First-principles data

NbHg₃F₆ (P3̄1m) / r²SCAN+rVV10 / shortest Nb–F bond length 1.91 Å / nearest-neighbour Hg–Hg distance 2.91 Å
TlK₂F₅ (Pnma) / r²SCAN / shortest Tl–F bond length 2.15 Å / shortest K–F bond length 2.63 Å
VFeTe₂ (P2₁/c) / r²SCAN+rVV10 / nearest-neighbour Fe–Fe distance 2.34 Å / shortest Fe–Te bond length 2.60 Å / shortest Fe–V bond length 2.68 Å
Cr₂MoSi (Ama2) / r²SCAN / shortest Mo–Cr bond length 2.31 Å / nearest-neighbour Cr–Cr distance 2.32 Å / shortest Cr–Si bond length 2.57 Å
MnNa₂Ge₂Se₆ (I4/mcm) / r²SCAN+rVV10 / shortest Ge–Se bond length 2.34 Å / shortest Mn–Se bond length 2.55 Å / shortest Na–Se bond length 3.01 Å
Ag8Zn4In (C2/m) / r²SCAN / nearest-neighbour Zn–Zn distance 2.63 Å / shortest Ag–Zn bond length 2.70 Å / nearest-neighbour Ag–Ag distance 2.81 Å / shortest Ag–In bond length 2.89 Å
NdIrP (I41md) / r²SCAN / shortest Ir–P bond length 2.36 Å / shortest Nd–Ir bond length 3.07 Å
HgAgBrF₂ (P2₁/m) / r²SCAN+rVV10 / shortest Hg–F bond length 2.20 Å / shortest Ag–F bond length 2.36 Å / shortest Hg–Br bond length 2.53 Å
VKBrCl₄ (C2/m) / r²SCAN+U+rVV10 / shortest V–Cl bond length 2.13 Å / shortest V–Br bond length 2.53 Å / shortest K–Cl bond length 3.10 Å
La4AgN (Pmmn) / r²SCAN / shortest La–N bond length 2.31 Å / shortest La–Ag bond length 3.02 Å
TiYP (P4/nmm) / r²SCAN / shortest Ti–P bond length 2.62 Å / shortest Y–P bond length 2.89 Å
ScLaS₂ (R3m) / r²SCAN / shortest Sc–S bond length 2.58 Å / shortest La–S bond length 2.90 Å
ZnAg₂Mg₄ (R3̄m) / r²SCAN / shortest Mg–Ag bond length 2.77 Å / shortest Mg–Zn bond length 2.86 Å
ScRb₂Se₃ (Cmcm) / r²SCAN+rVV10 / shortest Sc–Se bond length 2.46 Å / shortest Rb–Se bond length 3.47 Å
TiYBO₅ (C2/c) / r²SCAN / shortest B–O bond length 1.49 Å / shortest Ti–O bond length 1.83 Å / shortest Y–O bond length 2.17 Å
Yb4OCl6 (P63mc) / r²SCAN / shortest Yb–O bond length 2.22 Å / shortest Yb–Cl bond length 2.80 Å